monoclinic SrRuPb2O6 (001) surface (P21/c), 4.1 Å thick film by DFT (PBEsol) (remark: doubtful: the gap is so narrow that the bands may be crossed or inverted) → calculated smallest direct gap 0.475 eV
MgPd9Zn2 (P4/mmm), Hg substituting for Zn, 1 in 8 by BEEF-vdW (remark: doubtful: it includes the strain energy of another functional's geometry) → substitution energy 1.06 eV
orthorhombic RbHS (Cmcm) by BLYP (remark: doubtful: it includes the strain energy of another functional's geometry) → E_f -0.81 eV atom⁻¹ [experiment: RbHS (R-3m): formation enthalpy = -268.2 kJ/mol (298 K)]
tetragonal TaMoN (P4/nmm), substitutional Re on the Ta site (Re_{Ta}), 1-in-8 replacement by r2SCAN-L → density of states within about 0.4 eV of the Fermi energy 0.338 states/eV per atom